Simulation summary

At the LDA level, sodium niobium oxide (NaNbO<sub>3</sub>) (C2/c, no. 15) shows a theoretical band gap of 3.70 eV. Experiment gives NaNbO3 (perovskite, Pbcm) a band gap of 3.3 eV. According to PBE+D3(BJ), Ga<sub>2</sub>AlP<sub>3</sub> (I-4m2, no. 119) has a theoretical widest gap near the Fermi level of 1.610 eV and a theoretical gap between filled and empty levels of 1.610 eV. At the LDA level, Ga<sub>3</sub>PAsSb (Imm2, no. 44) shows a formation energy of -0.24 eV/atom. At the r²SCAN+D3(BJ) level, a sheet of InBiPCl (R3m) (3 layers) (remark: doubtful) shows a work function of 5.44 eV. According to RPBE, the (110) surface of MnZnPd2 (Pmmm) (4.5 Å film) has a net magnetic moment of 1.15 μB/atom. At the GGA-PBEsol level, ordered Ba<sub>0.5</sub>Sr<sub>0.5</sub>Hf<sub>0.75</sub>Zr<sub>0.25</sub>O<sub>3</sub> (P4mm, no. 99) shows a mean electron effective mass of 0.47 m_e. According to RPBE, the (010) surface of NbWO<sub>4</sub> (Cmmm, no. 65) (14.1 Å thick film) has a work function of 4.75 eV. According to GGA-PBE, the (11-20) surface of LiPt (P-6m2, no. 187) (4.1 Å thick film) has a surface energy of 1.53 J/m2. According to MACE-MPA-0 (machine-learned potential), ordered Mg<sub>0.8</sub>Zn<sub>0.1</sub>Cd<sub>0.1</sub>O (P2/m, no. 10) has a formation energy of -2.50 eV/atom. According to LDA, the neutral Zn self-interstitial (Zn<sub>i</sub>) in 6H-zinc(II) sulfide (P6<sub>3</sub>mc, no. 186) (S-rich limit, 36-atom supercell) has a formation energy of 4.94 eV. According to GGA-PBEsol, ordered Al<sub>0.5</sub>Ga<sub>0.5</sub>N (Pmc2<sub>1</sub>, no. 26) has an energy of mixing from GaN and AlN in the P63mc structure of 4.076 meV/atom. At the r²SCAN+rVV10 level, Cl at the O position (ClO) (site 3 of 4) in ordered Zr<sub>0.25</sub>Hf<sub>0.75</sub>O<sub>2</sub> (P2/m, no. 10) (substitution level 1/16) (remark: doubtful) shows a theoretical widest gap near the Fermi level of 3.190 eV. According to GGA-PBE, a neutral Cu vacancy defect (VCu) in Mo<sub>2</sub>Ag<sub>2</sub>Cu (I4mm, no. 107) (25-atom simulation cell) has a density of states within about 0.4 eV of the Fermi level of 0.739 states/eV per atom. According to GGA-PBE, ordered CaHf<sub>0.5</sub>Zr<sub>0.5</sub>S<sub>3</sub> (R3, no. 146) has a bulk modulus of 67 GPa. According to GGA-PBEsol, Hf at the Nb position (HfNb) in A15 triniobium aluminide (Pm-3n, no. 223) (substitution level 1/24) has a density of states within about 0.4 eV of the Fermi level of 1.235 states/eV per atom. According to GGA-PBE, the (100) surface of Na<sub>2</sub>BiSbO<sub>4</sub> (C2, no. 5) (11.8 Å thick film) has a theoretical smallest direct gap of 1.587 eV. According to GGA-PBEsol, PdSeS (Pca2<sub>1</sub>, no. 29) has a formation energy of -0.30 eV/atom. At the SevenNet-0 (machine-learned potential) level, the (001) surface of ZrGaH3 (Cmcm) (10.9 Å film) (remark: doubtful: the cells may differ in a second way, such as a distortion that only some of them made, so their differences needn't come from the stated change) shows a surface energy of 0.68 J/m2. At the GGA-PBEsol level, the (11-20) surface of ScCu<sub>2</sub>GaO<sub>4</sub> (P-3m1, no. 164) (6.2 Å thick film) shows an ionization energy of 4.55 eV. At the LDA level, a neutral Te-on-Bi antisite (TeBi) (site 2 of 2) in GeBi<sub>2</sub>Sb<sub>2</sub>Te<sub>7</sub> (P3m1, no. 156) (vs. pure elements, 36 atoms/cell) shows a formation energy of 1.14 eV. At the PBE+D3 level, HgZn3Se2Te2 (Pmm2) shows a theoretical widest gap near the Fermi level of 0.329 eV and a theoretical gap between filled and empty levels of 0.329 eV. According to GGA-PBE, ordered Cd<sub>0.5</sub>Zn<sub>0.5</sub>Se<sub>0.5</sub>Te<sub>0.5</sub> (R3m, no. 160) has a volume of 29.6 Å³/atom. According to PET-OMat-S+D3(BJ) (machine-learned potential), a neutral Hf vacancy in monoclinic HfO2 (P21/c) (24-atom cell, Hf-rich) has a formation energy of 16.71 eV. According to PBE+D3(BJ), Ga6SeS5 (Cm) has a volume of 22.3 Å³/atom. According to PET-OMat-S (machine-learned potential), ZrMoP<sub>2</sub> (Imm2, no. 44) has a volume of 16.4 Å³/atom. According to PBE+D3, the (110) surface of CdO (F-43m) (7.2 Å film) (remark: doubtful: it includes the strain energy of another functional's geometry) has a surface energy of 0.97 J/m2. Measurements on CdO (Fm-3m) find a mean surface energy of 0.5 J/m² (rough surface enthalpy from heat of dissolution of powder, heat of solution calorimetry). At the GGA-PBE level, the (001) surface of AgAl3 (P2/c) (12.1 Å film) shows a mean distance to the nearest neighbour of 2.826 Å, a distance between the film's outermost nuclei of 9.467 Å and a shortest distance between two atoms of 2.798 Å. According to PBE+D3(BJ), Sn at the Al position (SnAl) (site 2 of 2) in ordered In<sub>0.25</sub>Ga<sub>0.25</sub>Al<sub>0.5</sub>N (I-4, no. 82) (substitution level 1/8) (remark: doubtful: it includes the strain energy of another functional's geometry) has a substitution energy of 4.63 eV. At the r²SCAN level, the (110) surface of indium(III) antimonide-I (14.1 Å thick film) shows an electron affinity of 4.07 eV. As measured, the (110) surface of InSb (F-43m) has an electron affinity of 4.59 eV (single crystal, (110) face, photoelectric threshold minus gap). According to LDA, a neutral Cl vacancy defect (VCl) (site 4 of 4) in triniobium octachloride (Nb<sub>3</sub>Cl<sub>8</sub>) (P-3m1, no. 164) (Cl-rich limit, 44-atom supercell) (remark: doubtful: it includes the strain energy of another functional's geometry) has a formation energy of 4.32 eV. According to GGA-PBE, a neutral Zn-on-Mg antisite in MgZnO2 (P3m1) (36-atom cell) has a theoretical widest gap near the Fermi level of 1.678 eV and a theoretical gap between filled and empty levels of 1.678 eV. As measured, Mg0.5Zn0.5O (alloy) has a band gap of 4.5 eV (film). According to WC, RuRh<sub>2</sub> (P-3m1, no. 164) has a density of states within about 0.4 eV of the Fermi level of 1.091 states/eV per atom.